Computed values

| crystal | space group | functional | result |
|---|---|---|---|
| monoclinic NpPuO5 | C2/c | DFT-r2SCAN | Nv at room temperature 9.7e+19 cm⁻³; energy separation to the next valence band of the same spin 0.04 eV; energy separation between the spin-up and spin-down valence-band maxima 1.49 eV |
| monoclinic C7H4O2SZn | C2/c | r²SCAN+rVV10 | closest H–C contact distance 1.08 Å; closest C–O contact distance 1.26 Å; shortest C–C distance 1.38 Å; closest C–S contact distance 1.78 Å; closest Zn–O contact distance 1.98 Å |